Computed values

We ran DD-r2SCAN on a Mg substitutional on Si complexed with a Ti substitutional on Si in beta-N4Si3 (spin-polarized, total moment 1 μB at charge state +1 and 0 μB at charge state 0) (remark: such values missed their lab check) and found that its effective phonon energy at charge +1, +1/0 configuration coordinate is 61 meV, its reorganization energy in charge state 0, from the optimized geometry of charge state +1 is 0.97 eV, its Huang–Rhys factor on the q = 0 potential energy surface, starting from the q = +1 structure is 12, its effective phonon energy at charge 0, +1/0 configuration coordinate is 70 meV and its spectral width of the emission at T = 0 K (e⁻ capture, initial q = +1) is 0.66 eV.
When wurtzite Zn0.67Mg0.33O doped with La (4.17% of cation sites), charge-compensated by cation vacancies (2.08% of cation sites) (fully relaxed, single Zn29Mg16La2O48 SQS) is calculated with LDA (remark: not checked against measurements), the kt2 (electromechanical coupling) is 15.2 %.